{"formula": "H/Ru(0001) (1 ML, fcc hollow)", "case": "S atom (bonded to 2 O, and to 2 Ru of the surface) of intact adsorbed SO2, adsorbed at a surface density of 0.99 × 10¹⁴ per cm²", "xc": "RPBE ΔSCF on r²SCAN+rVV10 geometries", "remark": "a bond of the surface opens", "core-level S 2p3/2 binding energy (from the Fermi level, calibrated to one measured line) [eV]": 164.89}
{"formula": "ZrO2(-111) (monoclinic, hydroxylated, bridging OH at 4.5 nm⁻²)", "case": "S atom (bonded to H and C, and to Zr of the surface; donating an H bond to O) of intact adsorbed BuSH, adsorbed at a surface density of 0.75 × 10¹⁴ per cm²", "xc": "HSE06 ΔSCF on r²SCAN+rVV10 geometries", "remark": "its lab check passed, but had no case like this; at best metastable, as a reacted form is lower; a bond of the surface opens", "core-level S 2p3/2 binding energy (from the vacuum level of the adsorbate-free surface, calibrated to one measured line) [eV]": 167.63}
{"formula": "clean β-Ga2O3(010) surface", "case": "S atom (in SH; bonded to H, and to 2 Ga of the surface) of reacted H2S (split into SH (on Ga) and H (on O)), adsorbed at a surface density of 0.73 × 10¹⁴ per cm²", "xc": "PBEsol ΔSCF on r²SCAN+rVV10 geometries", "remark": "its lab check passed, but had no case like this; the surface is metastable, as it has a lower form; other products may be lower", "core-level S 2p3/2 binding energy (from the vacuum level of the adsorbate-free surface, calibrated to one measured line) [eV]": 168.98}
{"formula": "aminated (001)-oriented monoclinic HfO2 with surface densities of 3.8 nm⁻² for bridging NH2 and 3.8 nm⁻² for bridging OH", "case": "S atom (bonded to 2 H, and to Hf of the surface; donating an H bond to O) of intact adsorbed H2S, adsorbed at a surface density of 0.95 × 10¹⁴ per cm²", "xc": "PBEsol ΔSCF on r²SCAN+rVV10 geometries", "remark": "its lab check passed, but had no case like this; the surface is metastable, as it has a lower form", "core-level S 2p3/2 binding energy (from the vacuum level of the adsorbate-free surface, calibrated to one measured line) [eV]": 168.37}
{"formula": "Si(100)-2×1 surface saturated with H–Si–Si–OH dimers, all oriented the same way within a row", "case": "S atom (in F2S, which has no bond to the surface; bonded to 2 F; accepting an H bond from O) of reacted SF4 (split into F2S (with no bond to the surface) and 2 × F (on Si)), adsorbed at a surface density of 0.85 × 10¹⁴ per cm²", "xc": "PBEsol ΔSCF on r²SCAN+rVV10 geometries", "remark": "its lab check passed, but had no case like this; the surface is metastable, as it has a lower form; other products may be lower; less sure, as electrons probably drifted into a level that the hole pulls down; a charge-transfer final state, so the main line may lie higher", "core-level S 2p3/2 binding energy (from the vacuum level of the adsorbate-free surface, calibrated to one measured line) [eV]": 170.21}
{"formula": "a-SiO2/a-InGaZnO4 stack", "case": "added S atom (bonded to 3 In at 2.47 to 2.58 Å and 1 Zn at 2.56 Å; 1.5 Å into the amorphous InGaZnO4 from the interface) at an O vacancy with added S (charge 0; 1.5 Å into the amorphous InGaZnO4 from the interface) in a stack", "xc": "PBEsol ΔSCF on HSE06 geometries", "remark": "atoms' shifts narrowly missed their lab check; one small model of the interface", "core-level S 2p3/2 binding energy (from the valence band maximum of amorphous InGaZnO4, calibrated to one measured line) [eV]": 160.86}
{"formula": "bare W(110)", "case": "S atom (bonded to 2 H, and to 2 W of the surface) of intact adsorbed H2S, coverage 0.88 per nm²", "xc": "r²SCAN ΔSCF on r²SCAN+rVV10 geometries", "remark": "its lab check passed, but had no case like this; at best metastable, as a reacted form is lower", "core-level S 2p3/2 binding energy (from the Fermi level, calibrated to one measured line) [eV]": 164.31}